First-principles data

Ni-doped m-ZrO2 (P21/c), 3.12 cat% Ni, with 1.56% compensating O vacancies, cell and ions relaxed to zero stress, single Zr31NiO63 SQS cell by r2SCAN+rVV10 (remark: not checked against measurements) → B_H 182 GPa, modulus of rigidity (Hill average) 88 GPa
polar orthorhombic (Pca21) ZrO2 with Cr on 18.8% of the cation sites and compensating vacancies on 4.69% of the O sites, stress-free, one quasi-random Zr26Cr6O61 cell by r2SCAN+rVV10 (remark: not checked against measurements; the polar phase is strongly distorted) → B_H 180 GPa, modulus of rigidity (Hill average) 78 GPa
polar orthorhombic (Pca21) Hf0.5Zr0.5O2 with Mn on 3.12% of the cation sites and compensating vacancies on 1.56% of the O sites, stress-free, one quasi-random Zr16Hf15MnO63 cell by GGA-PBEsol (remark: not checked against measurements) → B_H 207 GPa, modulus of rigidity (Hill average) 101 GPa
ZrO2:(In,Ta) in the polar Pca2₁ phase, on 12.5% and 12.5% of cation sites respectively, cell and ions relaxed to zero stress, single Zr24In4Ta4O64 SQS cell by HSE06 hybrid DFT (remark: not checked against measurements) → B_H 170 GPa, modulus of rigidity (Hill average) 97 GPa
HfO2:(Sc,Ta) in the polar Pca2₁ phase, on 3.12% and 3.12% of cation sites respectively, cell and ions relaxed to zero stress, single Hf30ScTaO64 SQS cell by r2SCAN meta-GGA (remark: not checked against measurements) → B_H 219 GPa, modulus of rigidity (Hill average) 117 GPa
Hf0.5Zr0.5O2 with the monoclinic P21/c structure and dual cation substitution by Sc (12.5%) and Nb (12.5%), cell and ions relaxed to zero stress, single Hf12Zr12Sc4Nb4O64 SQS cell by r2SCAN+rVV10 (remark: not checked against measurements) → B_H 173 GPa, modulus of rigidity (Hill average) 95 GPa
polar o-HfO2 with 12.5% of the cations replaced by Tb and 3.12% of the O sites left vacant as compensation, cell and ions relaxed to zero stress, single Hf28Tb4O62 SQS cell by HSE06 hybrid DFT (remark: not checked against measurements) → B_H 200 GPa, modulus of rigidity (Hill average) 92 GPa
Ge-doped monoclinic HfO2 (P21/c) with 18.8% of cation sites substituted, cell and ions relaxed to zero stress, single Hf26Ge6O64 SQS cell by r2SCAN+rVV10 (remark: not checked against measurements; the monoclinic phase is strongly distorted) → B_H 198 GPa, modulus of rigidity (Hill average) 85 GPa
ZrO2:(Gd,Nb) in the polar Pca2₁ phase, on 6.25% and 6.25% of cation sites respectively, cell and ions relaxed to zero stress, single Zr28Gd2Nb2O64 SQS cell by r2SCAN meta-GGA (remark: not checked against measurements) → B_H 193 GPa, modulus of rigidity (Hill average) 101 GPa
ZrO2 in the polar orthorhombic Pca2_1 structure with Sc replacing 6.25% of the cations and O vacancies on 1.56% (compensating) and 1.56% (uncompensated) of the O sites, cell and ions relaxed to zero stress, single Zr30Sc2O62 SQS cell by HSE06 hybrid DFT (remark: not checked against measurements) → B_H 204 GPa, modulus of rigidity (Hill average) 100 GPa
polar o-Hf0.5Zr0.5O2 with 9.38% of the cations replaced by Ba and 4.69% of the O sites left vacant as compensation, cell and ions relaxed to zero stress, single Zr15Hf14Ba3O61 SQS cell by r2SCAN+rVV10 (remark: not checked against measurements; a more distorted form of the stress-free polar phase is lower) → B_H 181 GPa, modulus of rigidity (Hill average) 79 GPa
polar o-Hf0.5Zr0.5O2 with 18.8% of the cations replaced by In and 4.69% of the O sites left vacant as compensation, cell and ions relaxed to zero stress, single Hf13Zr13In6O61 SQS cell by HSE06 hybrid DFT (remark: not checked against measurements; the polar phase is strongly distorted; a more distorted form of the stress-free polar phase is lower) → B_H 200 GPa, modulus of rigidity (Hill average) 81 GPa